Computed values

Calculations on the gas-phase dissociative ionization e⁻ + SiMe(SH) → Si(SH) + CH3⁺ + 2 e⁻ with r2SCAN-D4//ωB97X-D3(BJ) (remark: not checked against measurements) yield a thermodynamic energy threshold E_thr at 0 K of 12.97 eV.
With B2GP-PLYP-D3(BJ)//ωB97X-D3(BJ), we obtain for the electron-induced loss of a singly charged chlorine cation from gas-phase InH₂Cl leaving neutral InH₂ and 2 free electrons (remark: not checked against measurements) a thermodynamic energy threshold E_thr at 0 K of 17.06 eV.
With B2GP-PLYP-D3(BJ)//ωB97X-D3(BJ), we obtain for the gas-phase dissociative ionization e⁻ + Hf(NMe2)2(OEt) → Hf(NMe2)2 + OEt⁺ (rearranged) + 2 e⁻ (remark: not checked against measurements) a thermodynamic energy threshold E_thr at 0 K of 11.29 eV.
Calculations on electron-impact cracking of BF₂(OH₂) gas to BF(OH₂)⁺ + F + 2e⁻ with CCSD(T)//ωB97X-D3(BJ) (remark: not checked against measurements) yield a thermodynamic energy threshold E_thr at 0 K of 13.02 eV.
Calculations on the gas-phase dissociative electron attachment e⁻ + SiMe2(CF3) → SiMe2 + CF3⁻ with CCSD(T)//ωB97X-D3(BJ) (remark: not checked against measurements) yield a thermodynamic energy threshold E_thr at 0 K of 0.92 eV.
With PBE0-D3(BJ)//ωB97X-D3(BJ), we obtain for electron-impact cracking of BH₂(NH₃) gas to BH(NH₃)⁺ + H + 2e⁻ (remark: not checked against measurements) a thermodynamic energy threshold E_thr at 0 K of 10.31 eV.
With B2GP-PLYP-D3(BJ)//ωB97X-D3(BJ), we obtain for the gas-phase dissociative ionization e⁻ + CdMe2 → CdMe + CH3⁺ + 2 e⁻ (remark: not checked against measurements) a thermodynamic energy threshold E_thr at 0 K of 12.38 eV.
With B2GP-PLYP-D3(BJ)//ωB97X-D3(BJ), we obtain for the gas-phase dissociative electron attachment e⁻ + BH3(CO) → BH2(CO)⁻ + H (remark: not checked against measurements) a thermodynamic energy threshold E_thr at 0 K of 2.15 eV.
With ωB97M-V//ωB97X-D3(BJ), we obtain for the gas-phase dissociative ionization e⁻ + EtCOOH → CH2C(O)OH⁺ (rearranged) + CH3 + 2 e⁻ (parent molecule: propionic acid) a thermodynamic energy threshold E_thr at 0 K of 11.84 eV.
With PBE0-D3(BJ)//ωB97X-D3(BJ), we obtain for the gas-phase dissociative electron attachment e⁻ + Si(tBu)F3 → SiF3 + tBu⁻ (remark: not checked against measurements) a thermodynamic energy threshold E_thr at 0 K of 3.94 eV.
With CCSD(T)//ωB97X-D3(BJ), we obtain for the gas-phase dissociative ionization e⁻ + Mo(O)EtCl → MoOCl⁺ + C2H5 + 2 e⁻ (remark: not checked against measurements; some of this molecule's thresholds have a large triples correction; a ground state's spin is unsure) a thermodynamic energy threshold E_thr at 0 K of 11.04 eV.
With ωB97M-V//ωB97X-D3(BJ), we obtain for the gas-phase reaction e + SnCl(OH) → OH⁺ + SnCl + 2e (remark: not checked against measurements) a thermodynamic energy threshold E_thr at 0 K of 16.95 eV.
Calculations on the gas-phase dissociative electron attachment e⁻ + MoO2ClI → MoO2I⁻ + Cl with PBE0-D3(BJ)//ωB97X-D3(BJ) (remark: not checked against measurements) yield a thermodynamic energy threshold E_thr at 0 K of 1.54 eV.
Calculations on the gas-phase dissociative electron attachment e⁻ + SiEtF2 → SiF2⁻ + C2H5 with r2SCAN-D4//ωB97X-D3(BJ) (remark: not checked against measurements) yield a thermodynamic energy threshold E_thr at 0 K of 1.24 eV.
With r2SCAN-D4//ωB97X-D3(BJ), we obtain for gas-phase negative ion formation via e⁻ + AlClBr₂ → AlBr₂ + Cl⁻ (remark: not checked against measurements) a thermodynamic energy threshold E_thr at 0 K of 1.22 eV.
With B2GP-PLYP-D3(BJ)//ωB97X-D3(BJ), we obtain for the gas-phase dissociative electron attachment e⁻ + MoCp2F → MoCp2⁻ + F (remark: not checked against measurements) a thermodynamic energy threshold E_thr at 0 K of 3.76 eV.
Calculations on the gas-phase dissociative ionization e⁻ + CrOCl → CrO⁺ + Cl + 2 e⁻ with ωB97M-V//ωB97X-D3(BJ) (remark: not checked against measurements) yield a thermodynamic energy threshold E_thr at 0 K of 12.36 eV.
Calculations on the gas-phase dissociative electron attachment e⁻ + NiF(dmap) → NiF + dmap⁻ (dmap: 1-dimethylamino-2-propoxo) with PBE0-D3(BJ)//ωB97X-D3(BJ) (remark: not checked against measurements) yield a thermodynamic energy threshold E_thr at 0 K of 2.92 eV.
With B2GP-PLYP-D3(BJ)//ωB97X-D3(BJ), we obtain for gas-phase negative ion formation via e⁻ + MoO₂Cl₂ → MoOCl₂ + O⁻ (remark: not checked against measurements) a thermodynamic energy threshold E_thr at 0 K of 5.03 eV.
Calculations on the gas-phase ion-pair formation e⁻ + AlMe3(NH3) → AlMe3⁻ + NH3⁺ + e⁻ with B2GP-PLYP-D3(BJ)//ωB97X-D3(BJ) (remark: not checked against measurements) yield a thermodynamic energy threshold E_thr at 0 K of 11.14 eV.
Calculations on the gas-phase dissociative ionization e⁻ + SnEt4 → SnEt3 + C2H5⁺ + 2 e⁻ with r2SCAN-D4//ωB97X-D3(BJ) (remark: not checked against measurements) yield a thermodynamic energy threshold E_thr at 0 K of 10.71 eV.
Calculations on the electron-impact fragmentation of MoCl₂Br₃ gas into the cation MoCl₂Br₂⁺ and the atomic anion Br⁻ with B2GP-PLYP-D3(BJ)//ωB97X-D3(BJ) (remark: not checked against measurements) yield a thermodynamic energy threshold E_thr at 0 K of 6.61 eV.
With r2SCAN-D4//ωB97X-D3(BJ), we obtain for the gas-phase dissociative electron attachment e⁻ + Ni(CO)(N2) → Ni(N2)⁻ (as loosely held pieces) + CO (remark: not checked against measurements; the double hybrid and the other functionals disagree) a thermodynamic energy threshold E_thr at 0 K of 2.38 eV.
Calculations on the gas-phase dissociative electron attachment e⁻ + Si(NH2)(NMe2)3 → Si(NH2)(NMe2)2 + NMe2⁻ with PBE0-D3(BJ)//ωB97X-D3(BJ) (remark: not checked against measurements) yield a thermodynamic energy threshold E_thr at 0 K of 3.60 eV.
Calculations on the gas-phase dissociative electron attachment e⁻ + TeOF2 → TeF2⁻ + O with ωB97M-V//ωB97X-D3(BJ) (remark: not checked against measurements) yield a thermodynamic energy threshold E_thr at 0 K of 1.94 eV.
With B2GP-PLYP-D3(BJ)//ωB97X-D3(BJ), we obtain for the electron-induced loss of a singly charged bromine cation from gas-phase WOBr leaving neutral WO and 2 free electrons (remark: not checked against measurements; a ground state's spin is unsure) a thermodynamic energy threshold E_thr at 0 K of 15.55 eV.
Calculations on the gas-phase ion-pair formation e⁻ + Hf(NMe2)3(OiPr) → Hf(NMe2)3⁺ + OiPr⁻ + e⁻ with ωB97M-V//ωB97X-D3(BJ) (remark: not checked against measurements) yield a thermodynamic energy threshold E_thr at 0 K of 8.93 eV.
With r2SCAN-D4//ωB97X-D3(BJ), we obtain for the gas-phase dissociative electron attachment e⁻ + InMeF(dmp) → InMeF⁻ + dmp (dmp: 3-dimethylaminopropyl) (remark: not checked against measurements) a thermodynamic energy threshold E_thr at 0 K of 1.24 eV.
Calculations on gas-phase negative ion formation via e⁻ + Co(O)H₂ → CoH₂ + O⁻ with ωB97M-V//ωB97X-D3(BJ) (remark: not checked against measurements; unsure, as CCSD(T) disagrees; the double hybrid and the other functionals disagree; a species has a lower, rearranged form; the neutral has a lower form) yield a thermodynamic energy threshold E_thr at 0 K of 1.21 eV.
Calculations on the gas-phase dissociative ionization e⁻ + In(hfac) → In⁺ + hfac + 2 e⁻ (hfac: hexafluoroacetylacetonato) with ωB97M-V//ωB97X-D3(BJ) (remark: not checked against measurements) yield a thermodynamic energy threshold E_thr at 0 K of 10.00 eV.
With CCSD(T)//ωB97X-D3(BJ), we obtain for the electron-impact fragmentation of IrH₂F gas into the cation IrH₂⁺ and the atomic anion F⁻ (remark: not checked against measurements) a thermodynamic energy threshold E_thr at 0 K of 9.44 eV.
Calculations on electron-impact cracking of SiH₄ gas to SiH₃⁺ + H + 2e⁻ with CCSD(T)//ωB97X-D3(BJ) (remark: not checked against measurements) yield a thermodynamic energy threshold E_thr at 0 K of 11.99 eV.